First-principles data

Formula & Space group & Functional & Remark & Calculated VBM–CBM gap [eV] & measured \\
\hline
monoclinic MnAl2I4Br4 & C2/m, #12 & HSE06 & - & 3.90 & - \\
C11H16Cl3N5Pd & P-1 & HSE06 & - & 3.86 & - \\
hexagonal germanium monosulfide & P6_3mc, #186 & HSE06 & - & 0.94 & GeS (Pnma): band gap 1.6 eV \\
monoclinic LiSrAsS3 & P2_1/c, #14 & HSE06 & - & 2.62 & - \\
monoclinic Li4ZnRuO6 & C2, #5 & HSE06 & - & 0.32 & - \\
monoclinic Rb2CaCe2Se6 & C2/m, #12 & HSE06 & - & 2.06 & - \\
orthorhombic MnCu3Zn4 & Pmma, #51 & r2SCAN & - & 0.00 & - \\
trigonal LiCdGaF6 & P-31c, #163 & r2SCAN & - & 5.42 & - \\
monoclinic Cs3Ce2AcSe6 & C2/m, #12 & HSE06 & - & 3.01 & - \\
K2Y2Sb2S9 & Pba2 & r2SCAN & - & 1.65 & - \\
trigonal KTmGeCl6 & P312, #149 & HSE06 & 4f levels left out & 5.05 & - \\
CeAmCl6 & P-6 & r2SCAN+U & - & 0.08 & - \\